Compound  System  Method  Remark  Solute segregation energy, referenced to a substitutional site in bulk NiSi (negative values favour segregation) [eV]
S on the Si site at the (110) twin boundary in MnP-type NiSi  substituting on the most open Si site, one solute atom per 0.68 nm²  DFT-r2SCAN  not checked against measurements  -0.30
S substituting for Ni at the coincidence interface of Pnma NiSi(010) with Ta-terminated WC-type TaN(0001)  substituting on the most compressed Ni site, one solute atom per 1.42 nm², matched at 5:19 surface cells, rotated by 7.4°, TaN strained by 3.5% and -3%  DFT-r2SCAN  not checked against measurements; an idealized interface, with no sites tried inside the TaN  -1.24